DFT results

1. LaYBi (I4/mmm): v2-sregTM density of states N(E) averaged over approximately EF ± 0.4 eV 0.982 states/eV per atom
2. TiNb₂Pt (P4₂/mmc, no. 131), platinum-site palladium, 1 of 8 replaced: r2SCAN+SOC density of states N(E) averaged over approximately EF ± 0.4 eV 0.819 states/eV per atom
3. CaCuSn (P4/nmm, no. 129), copper-site cobalt, 1 of 8 replaced: r2SCAN+rVV10 density of states N(E) averaged over approximately EF ± 0.4 eV 0.445 states/eV per atom, spin polarization ratio near the Fermi energy -0.01 %, total spin moment ms of the cell 2.146 μ_B, largest local spin magnetic moment μ_spin 1.853 μ_B
4. Mn₃Pt₁₂Sn (P4/mmm, no. 123): DFT-r2SCAN density of states N(E) averaged over approximately EF ± 0.4 eV 0.628 states/eV per atom, spin polarization ratio near the Fermi energy 17.88 %, largest local spin magnetic moment μ_spin 4.038 μ_B